[LDA (VWN)] NaSbF6 in R-3: computed Eg = 5.17 eV
[r2SCAN] MgTe in R3m, +1% biaxial strain in the (0001) plane, other dimensions held: computed Eg = 3.01 eV [experimental value: unstrained MgTe (phase not stated): band gap = 3.6 eV]
[GLLB-SC] Hf₂SnPtS₈ in C2/m: computed Eg = 1.31 eV
[PET-MAD-S 1.6 (machine-learned potential)] Al8Si in I4/mmm: G_VRH = 24.00 GPa, Young's modulus (Voigt–Reuss–Hill average) = 66.02 GPa, stiffness matrix element C11 = 123.3 GPa, stiffness matrix element C12 = 64.47 GPa, stiffness matrix element C13 = 76.84 GPa, stiffness matrix element C33 = 110.7 GPa